Calculated properties

r²SCAN0 gives VGaF$_3$ (vanadium gallium fluoride) (space group Pm$\bar{3}$m, #221) (-1% biaxial strain in the (001) plane) a volume of 13.7 Å^3/atom.
PBEsol predicts that Y$_2$AgGe$_6$ (yttrium silver germanide) (space group Amm2, #38) has a volume of 19.9 Å^3/atom.
mTASK gives CdAt$_2$ (space group I$\bar{4}$2d, #122) a m$_e$* of 0.46 m_0.
AM05 gives intermetallic Ti$_6$VAl$_5$ (space group P2/m, #10) (remark: doubtful: it includes the strain energy of another functional's geometry) a formation energy from the elements of -0.33 eV atom⁻¹.
MACE-MPA-0 (machine-learned potential) predicts that Ni$_6$CuGe (nickel copper germanide) (space group P$\bar{6}$m2, #187) has an arithmetic mean of the Voigt and Reuss shear moduli of 63.36 GPa, a VRH Young's modulus of 169.4 GPa, an elastic stiffness constant C$_{11}$ of 269.5 GPa, an elastic stiffness constant C$_{12}$ of 143.7 GPa, an elastic stiffness constant C$_{13}$ of 105.7 GPa and an elastic stiffness constant C$_{33}$ of 308.5 GPa.
PET-OMat-S (machine-learned potential) predicts that intermetallic La$_3$Rh$_2$ZnGa$_2$ (space group Cm, #8) has an incompressibility of 55 GPa.
LDA gives CsCdAs$_3$O$_6$ (space group R3, #146) (remark: doubtful) a harmonic average of the effective mass of holes over crystal directions of 1.077 m_0.
vdW-DF2 gives Sr$_4$CrFeO$_6$ (strontium chromium iron oxide) (space group C2/m, #12) (-1.6% uniaxial strain along [001]) a largest single-site spin moment (m$_{max}$) of 3.239 Bohr magnetons.
PBEsol+DMFT predicts that titanium nitride (space group P$\bar{6}$m2, #187) (on the lattice of MoN) has a calculated VBM–CBM gap of 0.00 eV. In experiments on unstrained TiN (rock-salt (B1), Fm-3m), the band gap is 0 eV (a metal, no gap).
r²SCAN+rVV10 predicts that Cr$_2$OTeCl$_2$ (space group Pmmn, #59) (at 1 GPa) has a net spin moment of 1.10 Bohr magnetons per atom.
HSE06 predicts that Ca$_2$TaTiO$_6$ (calcium tantalum titanium oxide) (space group R3, #146) has a calculated VBM–CBM gap of 0.00 eV.
r²SCAN gives intermetallic Pt$_2$PdFe$_9$ (space group P4/mmm, #123) (-0.5% uniaxial strain along [001]) a calculated VBM–CBM gap of 0.00 eV.
HSE06 gives Ag2GeSTe2 (space group Cmc21) a calculated VBM–CBM gap of 0.65 eV.
r²SCAN gives YPd$_2$Ge$_2$ (yttrium palladium germanide) (space group I4/mmm, #139) a calculated VBM–CBM gap of 0.00 eV.
GW (G0W0 from r²SCAN) gives bismuth tungstate (space group C2/m, #12) (-4.5% uniaxial strain along [010]) a calculated E$_g$ (direct) of 3.408 eV.
PBEsol gives Pb10SSeTe8 (space group C2/m) a formation energy from the elements of -0.38 eV atom⁻¹.
vdW-DF gives intermetallic NiPtAl$_2$ (space group P4/mmm, #123) a volume of 14.1 Å^3/atom.
PET-OMat-S (machine-learned potential) predicts that intermetallic FeCo$_2$Al$_3$ (space group I4/mmm, #139) has an arithmetic mean of the Voigt and Reuss shear moduli of 117.4 GPa, a VRH Young's modulus of 287.7 GPa, an elastic stiffness constant C$_{11}$ of 345.2 GPa, an elastic stiffness constant C$_{12}$ of 64.62 GPa, an elastic stiffness constant C$_{13}$ of 113.6 GPa and an elastic stiffness constant C$_{33}$ of 298.1 GPa.
PBEsol+DMFT gives intermetallic MnFe$_3$Ni$_8$ (space group Fmmm, #69) a long-time d-shell moment in the paramagnet (maximum over sites) of 3.144 Bohr magnetons and an instantaneous d-shell moment (maximum over sites) of 3.402 Bohr magnetons.
r²SCAN+D3(BJ) predicts that HfZr2PtTe8 (space group P2/m) has an average of the 3 shortest interatomic distances from the Te site of 2.852 Å.
MACE-MPA-0 (machine-learned potential) gives RuInS4 (space group P21/c) an incompressibility of 99 GPa.
r²SCAN predicts that NbVO$_5$ (niobium vanadium oxide) (space group P4/nmm, #129) has a unit cell dimension a of 6.772 Å, a c-axis length of 4.088 Å, a ρ of 3.965 g cm⁻³, a mean NN distance of 1.727 Å, a shortest V–neighbor distance in the first coordination shell of 1.709 Å and a first-shell V bond distance (max.) of 1.709 Å.
PBEsol predicts that intermetallic Fe$_4$ZnGa$_3$ (space group R$\bar{3}$m, #166) (-2.4% uniaxial strain along [1-100]) (remark: doubtful) has an E$_{strained}$ − E$_{unstrained}$ of 4.379 meV per atom.
LDA+SOC gives intermetallic Sc$_3$Hf$_2$NbIr$_6$ (space group Cmmm, #65) a formation energy from the elements of -0.86 eV atom⁻¹.
PBE+U gives intermetallic DyGdNi$_2$ (space group Pm, #6) a formation energy from the elements of -0.42 eV atom⁻¹.
PET-OMAD-S (machine-learned potential) gives intermetallic SrPdIn$_3$Ga (space group Cm, #8) (-1.5% uniaxial strain along [010], other dimensions held) an E$_{strained}$ − E$_{unstrained}$ of 1.493 meV per atom and a uniaxial stress (tension positive) of -1.420 GPa.
r²SCAN gives intermetallic Ti$_2$TaCu$_6$ (space group P6/mmm, #191) (at 4.5 GPa) a ΔV/V of -2.585 %.
PET-OMAD-S (machine-learned potential) gives CsK$_5$P$_2$ (cesium potassium phosphide) (space group P3m1, #156) a volume of 35.7 Å^3/atom.
PBEsol gives AlHfTi$_2$N$_4$ (aluminum hafnium titanium nitride) (space group P2/m, #10) a volume of 9.7 Å^3/atom.
HSE06 gives GdNbS$_4$ (gadolinium niobium sulfide) (space group C2/c, #15) a largest single-site spin moment (m$_{max}$) of 6.869 Bohr magnetons.
r²SCAN predicts that famatinite-type Cu$_3$AsSe$_4$ (+5.4% shear strain between [100] and [001]) has a mean NN distance of 2.383 Å, a shortest Cu–neighbor distance in the first coordination shell of 2.371 Å and a first-shell Cu bond distance (max.) of 2.417 Å.
PET-OMat-S (machine-learned potential) predicts that intermetallic Cr$_2$Fe$_2$PtNi$_3$ (space group I4mm, #107) has an elastic stiffness constant C$_{44}$ of 128.6 GPa, a Poisson's ratio ν$_H$ in the Hill approximation of 0.262, a longitudinal acoustic velocity (polycrystalline average) of 5.414 km s⁻¹, a polycrystalline transverse sound velocity of 3.076 km s⁻¹ and a θ$_D$ from the mean sound velocity of 447.2 K.